First-principles data

## LiZnCl3, atomically thin sheet
HISS results
theoretical widest gap near the Fermi level: 7.011 eV
theoretical gap between filled and empty levels: 7.011 eV

## hexagonal TaNi7 (P-6m2, No. 187), neutral Ni monovacancy (site 3 of 3), 24-atom simulation cell, Ta-rich chemical potentials
r²SCAN results
defect formation energy: 1.51 eV

## monoclinic Sc4Pb3Ge5 (Cm, No. 8)
GGA-PBEsol results
volume: 20.6 Å³ per atom

## monoclinic KTcO3 (P2_1/m, No. 11)
r²SCAN results
lattice constant a: 5.812 Å
lattice constant b: 5.360 Å
lattice constant c: 6.908 Å

## cubic TaMo15 (Pm-3m, No. 221)
r2SCAN+SOC results
density of states within about 0.4 eV of the Fermi level: 0.548 states/eV per atom

## monoclinic Sc2CoSiGe (C2/m, No. 12), (010) surface plane, t_film = 3.9 Å
GAM results
density of states within about 0.2 eV of the Fermi level: 0.920 states/eV per atom

## ZrSe2 (P4/nmm), As substituting for Se (8-fold site), 1 in 16
r²SCAN results
substitution energy: 1.22 eV

## tetragonal Cu3AuLi16 (I4/m, No. 87)
r2SCAN+SOC results
energy of formation: -0.04 eV per atom

## SrPbZn2O2S2 (P3m1), sheet, 2 layers
rev-vdW-DF2 results
remark: doubtful
work function: 7.24 eV

## monoclinic GaAlB2P4 (Cm, No. 8), neutral P monovacancy (site 3 of 4), simulation box of 32 atoms
GGA-PBEsol results
theoretical gap between filled and empty levels: 0.000 eV

## TiIrO4 (I41md), (110) surface, 9.3 Å film
HSE12s results
theoretical smallest direct gap: 0.443 eV

## monoclinic AsS2 (C2, No. 5), atomically thin sheet, 2L
rVV10 results
remark: doubtful: the cells may differ in a second way, such as a distortion that only some of them made, so their differences needn't come from the stated change
electron affinity: 3.92 eV

## tetragonal UOS (uranium oxysulfide) (P4/nmm, No. 129)
PBEsol+U results
net moment: 0.67 μB per atom

## Pb4SSe3 (Cmmm), Te substituting for Se (site 1 of 2), 1 in 12
HSE results
substitution energy: 0.50 eV

## rhombohedral Rh2ZnSn4 (R-3m, No. 166), (10-11) surface plane, t_film = 7.4 Å
HSE12s results
theoretical band gap: 0.00 eV

## Ge5Si3C6 (P1)
GFN1-xTB (tight binding) results
density of states within about 0.4 eV of the Fermi level: 0.069 states/eV per atom

## orthorhombic Ag2La4HgSn (Pmmm, No. 47)
HSE results
transverse speed of sound in a polycrystal: 1.625 km/s
elastic Debye temperature: 175.8 K

## cubic SrLaAuGe (F-43m, No. 216)
PET-OMat-S (machine-learned potential) results
remark: without LO-TO splitting
top optical phonon: 125 cm⁻¹

## monoclinic Ga3AlN2As2 (Cm, No. 8), neutral interstitial Al, 32-atom supercell, referenced to the pure elements
r²SCAN results
defect formation energy: 0.84 eV

## V2Pd3 (Cmcm), (001) surface, 8.7 Å film
MEAM (force field) results
surface energy: 1.97 J/m²

## VMo (Pm-3m), (110) surface, 12.9 Å film
vdW-DF3-opt2 results
density of states within about 0.2 eV of the Fermi level: 0.897 states/eV per atom

## hexagonal Mg4IrRhGe2 (P-6m2, No. 187), Al-for-Ge substitution (next to 3 Ir), sublattice concentration 1/8
HSE results
density of states within about 0.4 eV of the Fermi level: 0.274 states/eV per atom

## monoclinic ZrCuAl2 (C2/m, No. 12), Ta-for-Zr substitution (16-fold site), sublattice concentration 1/9
r²SCAN results
lattice constant a: 9.110 Å
lattice constant b: 5.261 Å
lattice constant c: 8.486 Å
mean distance from the doped site to its 16 nearest neighbours: 3.048 Å
change in volume per atom: -1.169 %

## cubic Ni3Sb (Pm-3n, No. 223)
HSE results
remark: doubtful: the average over energy may be far from the value at the Fermi level itself, and can even change the other way
density of states within about 0.4 eV of the Fermi level: 0.587 states/eV per atom

## Fr2CdSe2 (Ibam), neutral H interstitial, 30-atom cell
DD-PBE0 results
theoretical widest gap near the Fermi level: 2.195 eV
theoretical gap between filled and empty levels: 2.195 eV
net spin moment of the cell: 1 μB

## tetragonal CaMg4Au2 (P4_2/mnm, No. 136), (001) surface plane, t_film = 11.1 Å
vdW-DF-cx results
remark: doubtful: it includes the strain energy of another functional's geometry
surface energy: 1.17 J/m²

## triclinic KAuBr6 (P-1, No. 2), neutral Br monovacancy (3-fold site), simulation box of 32 atoms
r²SCAN results
net spin moment of the cell: 1 μB
largest spin moment on one atom: 0.314 μB

## MgPb7Se8 (C2/m)
GGA-PBEsol results
mean electron mass: 0.17 electron masses

## monoclinic WTa4Nb2 (Cm, No. 8)
PET-MAD-S 1.6 (machine-learned potential) results
volume: 17.8 Å³ per atom

## orthorhombic LuAu3 (Pmmn, No. 59), (100) surface plane, t_film = 7.4 Å
BEEF-vdW results
remark: doubtful
density of states within about 0.2 eV of the Fermi level: 0.377 states/eV per atom

## rhombohedral CaHf3N (R-3m, No. 166)
GGA-PBEsol results
theoretical band gap: 0.00 eV

## L12 TaRh3 (Pm-3m), Bi substituting for Ta, 1 in 8
r²SCAN results
substitution energy: 2.60 eV